Simulation summary

Q: What does DFT (r2SCAN) give for CsKTaBr$_{4}$I$_{2}$ in I$\bar{4}$m2 (remark: doubtful: the cell and its end members may not have kept one structure)?
A: The mixing energy relative to Cs$_{2}$TaBr$_{4}$I$_{2}$ and K$_{2}$TaBr$_{4}$I$_{2}$ in the I4/mmm structure is 4.304 meV/atom.